{"formula": "the reaction SiH3Cl* → SiH2Cl* + H* on Si-terminated NbSi2(10-12) precovered with 16.3 F per nm²", "case": "1.53 nm² cell", "xc": "rev-vdW-DF2", "remark": "this method missed its lab check on clean surfaces' barriers; the surface itself rearranges; an adsorbed state may be short-lived; the layer rearranges into a higher form than its reference, and a lower one may exist; the layer has a lower arrangement that the search missed; the layer rearranges into a lower form than its reference; may include a further rebuilding of the surface; only an estimate, as no saddle converged", "reverse activation barrier from the separately adsorbed products [eV]": 0.37}
{"formula": "cubic BN (F-43m) with a 6.25% Se fraction on the N sublattice (5.3×10²¹ cm⁻³)", "case": "periodically repeated neutral dopants, lattice constants fixed at the undoped r2SCAN values, no SOC", "xc": "LAK on r2SCAN geometries", "remark": "not checked against measurements", "rigid-band EF − E_CBM of the pure host at equal electron concentration [eV]": 1.097, "Fermi-level DOS of the undoped crystal in the rigid-band approximation (RBA) at the same electron density n [per eV per cm³]": 8.2e+21}
{"formula": "a regular Ge-Ge bond with added NH near the interface of nitrided GeO2 on Ge(001)", "case": "1.1 Å into the Ge from interface 2", "xc": "r2SCAN meta-GGA", "remark": "one site in one model; the defect moves or rebonds away from this site; this method missed its lab check", "N–H bond length in charge state 0 [angstrom]": 1.024, "ν̃_harm(N-H), charge state 0 [cm-1]": 3271, "anharmonic N–H stretching frequency, charge state 0 [cm-1]": 3021, "harmonic ν(N-D) at q = 0 [cm-1]": 2390, "anharmonic N-D stretch wavenumber at charge state 0 [cm-1]": 2258}
{"formula": "supported Sb_4 cluster on bare β-phase Si3N4(0001)", "case": "non-reacted adsorption configuration", "xc": "rev-vdW-DF2", "remark": "the same calculation in r2SCAN+rVV10 missed its lab check; the surface is metastable, as it has a lower form; the flat form isn't level", "total energy difference, heaped or upright configuration minus flat-lying configuration [eV]": -1.75}
{"formula": "amorphous phase of In-Ga-Zn-O with 1:4:1 cation stoichiometry", "case": "O atom (bonded to 2 In and 1 Zn at 1.91 to 2.19 Å), no defects, quench #4", "xc": "r2SCAN meta-GGA", "remark": "such values missed their lab check; a learned potential made the glass", "¹⁷O quadrupole coupling constant (C_Q) [MHz]": 5.45, "ηQ": 0.49}
{"formula": "a-In-Ga-O (cation ratio In:Ga = 3:1)", "case": "O atom (bonded to 4 In at 2.15 to 2.21 Å), no defects, quench #5", "xc": "r2SCAN meta-GGA", "remark": "such values missed their lab check; a learned potential made the glass", "¹⁷O quadrupole coupling constant (C_Q) [MHz]": -1.70, "ηQ": 0.66}
{"formula": "Ga at the bcc Mo Σ9 (114)[1-10] symmetric tilt GB", "case": "Mo substitutional site, 1.3 Å off the boundary plane, 1 solute/0.84 nm²", "xc": "r2SCAN meta-GGA", "remark": "this method missed its lab check", "segregation energy relative to a substitutional site in bulk Mo (negative = favorable segregation) [eV]": -0.32}
{"formula": "Hf2Si2O5N2 (amorphous)", "case": "reaction Si-O + HBr → Si-Br + H-O of one molecule with one Si-O bond, mean value for 3 representative bonds", "xc": "r2SCAN+rVV10", "remark": "this method missed its lab check on reaction energies; a learned potential made the glass; the search is unsure in glasses with a metal; many such bonds gave no path; at some sites the attacked bond doesn't fully break", "reaction energy relative to the gas-phase molecule and the pristine glass (negative = exothermic) [eV]": 0.94}
{"formula": "CH3CCH2 adsorbed on Al/Cu-terminated η2-CuAl(001) (axes b < c < a)", "xc": "rev-vdW-DF2", "remark": "this method missed its lab check", "reaction energy of formation from gaseous CH4 and gaseous H2 [eV]": 2.47}
{"formula": "tetragonal rutile SnO2", "case": "Al dopant on a Sn site complexed with an Al dopant on a Sn site, charge 0, spin 1, about C1 symmetry, nucleus: Al with 6 O at 1.84 to 2.12 Å, part of the defect, 2.12 Å from the atom with the most spin", "xc": "r2SCAN on HSE06 geometries", "remark": "the isotropic part lacks core polarization", "isotropic ²⁷Al HFCC [MHz]": -13.2, "²⁷Al dipolar hyperfine coupling b (A∥ = a_iso + 2b) [MHz]": -0.31}
{"formula": "clean silicon (100) surface with p(2×2) dimer buckling", "case": "gain peak (mostly the C-H stretch of CH3 bonded to N) in the infrared difference spectrum (after less before, reacting groups only, field normal to the surface, 20 cm-1 line width) of the step HfCp(NMe2)3 → Hf(C5H5)(NMe2)2* + NMe2*, 1.2 nm² surface cell", "xc": "r2SCAN+rVV10", "remark": "the product may have lower forms", "harmonic frequency ω [cm-1]": 2986}
{"formula": "a-In-Zn-O (cation ratio In:Zn = 1:3)", "case": "Zn atom (with a share of the trapped electrons; neighbours O at 1.88, 1.91 and 1.94 Å; nearest metal Zn at 2.80 Å; 2.42 Å from the defect) at an O vacancy (charge 0; the missing O was bonded to 2 In and 2 Zn; nearest metals Zn at 1.8 Å, In at 2.2 Å, In at 2.2 Å, Zn at 2.4 Å and Zn at 3.1 Å)", "xc": "r2SCAN meta-GGA", "remark": "such values missed their lab check; a learned potential made the glass; it may ionize in a larger cell", "⁶⁷Zn quadrupolar coupling constant C_Q [MHz]": 45.5, "ηQ": 0.45}
{"formula": "Re", "sg": "P63/mmc, No. 194", "case": "Os solute", "xc": "r2SCAN meta-GGA", "remark": "this method missed its lab check on differences between solutes", "activation energy for vacancy-mediated diffusion at equilibrium, referenced to the most stable site [eV]": 5.48}
{"formula": "amorphous In-Ga-Zn oxide (In:Ga:Zn = 2:3:1)", "case": "In atom (bonded to 5 O; 3.87 Å from the defect) at an O vacancy (charge +2; the missing O was bonded to 2 Ga and 1 Zn; nearest metals Ga at 1.7 Å, Ga at 2.3 Å, Zn at 2.5 Å, Ga at 3.4 Å and Zn at 3.7 Å)", "xc": "HSE06 on r2SCAN geometries", "remark": "such values missed their lab check, which had only other elements; a learned potential made the glass; includes a lasting rearrangement of the glass; the sign means little, as η is near 1", "¹¹⁵In C_Q [MHz]": -125}
{"formula": "reaction Si3H8* → SiH3SiH2* + SiH3* on Si-terminated CoSi2(111) precovered with 1.8 PF3 per nm²", "case": "supercell area of 1.12 nm²", "xc": "harmonic transition-state theory on RPBE//rev-vdW-DF2", "remark": "an adsorbed state may be short-lived", "log10 of the site-normalized backward rate constant in s⁻¹ at unit coverages, 300 °C": -6.8}
{"formula": "amorphous phase of In-Ga-Zn-O with 1:2:1 cation stoichiometry", "case": "O atom (bonded to 2 Ga and 1 Zn; 3.04 Å from the defect) at interstitial H (charge -1; as H on metal; nearest metals Ga at 1.6 Å, In at 2.1 Å, Zn at 2.9 Å, Zn at 3.4 Å and Zn at 3.4 Å)", "xc": "r2SCAN meta-GGA", "remark": "such values missed their lab check; a learned potential made the glass; usually not the lowest form at this charge; includes a lasting rearrangement of the glass", "¹⁷O quadrupole coupling constant (C_Q) [MHz]": 5.78, "ηQ": 0.42}
{"formula": "a-In-Ga-O (cation ratio In:Ga = 1:5)", "case": "O atom (bonded to 3 Ga at 1.82 to 2.02 Å), no defects, quench #4", "xc": "HSE06 on r2SCAN geometries", "remark": "such values missed their lab check; a learned potential made the glass", "¹⁷O quadrupole coupling constant (C_Q) [MHz]": 4.61}
{"formula": "SiHF3(ads) → SiHF2(ads) + F(ads) on Si-terminated Mo5Si3(110)", "xc": "harmonic transition-state theory on optB88-vdW//rev-vdW-DF2", "remark": "the same calculation in rev-vdW-DF2 missed its lab check on barriers", "base-10 logarithm of the forward reaction rate constant in s⁻¹ at 200 °C": 1.7, "base-10 logarithm of the forward reaction rate constant in s⁻¹ at 300 °C": 3.4, "base-10 logarithm of the forward reaction rate constant in s⁻¹ at 400 °C": 4.6, "log10 of the site-normalized backward rate constant in s⁻¹ at unit coverages, 300 °C": -1.8, "common logarithm of the reaction probability per molecule striking the surface from the gas at 300 °C": -9.4}
{"formula": "the reaction CH3CH2I* → CH3CHI* + H* on Ir(111) precovered with 2.5 Me-amd per nm²", "case": "1.61 nm² cell, Me-amd: N,N'-dimethylacetamidinate", "xc": "rev-vdW-DF2", "remark": "this method missed its lab check on clean surfaces' barriers", "Ea from the adsorbed reactant [eV]": 1.05, "reverse activation barrier from the separately adsorbed products [eV]": 1.36}
{"formula": "HCOO adsorbed on Ru(0001) precovered with 1.3 dmbd per nm²", "case": "1.59 nm² cell, dmbd: 2,3-dimethylbutadiene", "xc": "RPBE//rev-vdW-DF2", "remark": "the same calculation in rev-vdW-DF2 missed its lab check on clean surfaces; the clean surface's cell may differ in width", "change in adsorbate binding energy from the clean surface (positive = weakened, negative = strengthened) [eV]": 0.04}
{"formula": "bare Cu(100)", "case": "surface Cu atom (bonded to 8 Cu, and to S of the adsorbate; 0.1 Å above the adsorbate-free surface's top heavy atom; one of 2 alike) beside intact adsorbed EtSH, coverage 0.99 per nm²", "xc": "RPBE ΔSCF on r2SCAN+rVV10 geometries", "remark": "its lab check passed, but had no case like this", "Cu 2p3/2 core-level binding energy (CLBE, Fermi-level reference, aligned to one measured peak) [eV]": 932.76, "Cu 2p3/2 core-level shift with respect to the substrate line [eV]": -0.05}
{"formula": "a-In-Ga-O (cation ratio In:Ga = 1:2)", "case": "O atom (bonded to 3 Ga at 1.83 to 2.25 Å), no defects, quench #3", "xc": "r2SCAN meta-GGA", "remark": "such values missed their lab check; a learned potential made the glass", "¹⁷O quadrupole coupling constant (C_Q) [MHz]": 5.04, "ηQ": 0.24}
{"formula": "fluorinated m-HfO2(-111) slab with 18.3 F atoms per nm² of surface", "case": "surface Hf atom (bonded to 5 F and 2 O, and to N of the adsorbate; 1.1 Å below the adsorbate-free surface's top heavy atom) beside intact adsorbed Zr(NMe2)4, coverage 0.76 × 10¹⁴ cm⁻²", "xc": "r2SCAN ΔSCF on r2SCAN+rVV10 geometries", "remark": "its lab check passed, but had no case like this; the surface is metastable, as it has a lower form; its calibration, in a metal, may not carry over; a bond of the surface opens; less sure for a transition metal in a compound", "binding energy Eb of the hafnium 4f7/2 level with respect to the vacuum level of the surface without adsorbates (calibrated to one measured line) [eV]": 25.10}
{"formula": "monoclinic P21/c ZrO2 with 18.8% cation-site Ho doping and 4.69% of O sites vacant for charge compensation", "case": "cell and ions relaxed to zero stress, single Zr26Ho6O61 SQS cell", "xc": "HSE06 on r2SCAN+rVV10 geometries", "remark": "not checked against measurements; 4f levels left out", "computed VBM–CBM gap (counting any defect levels) [eV]": 5.14}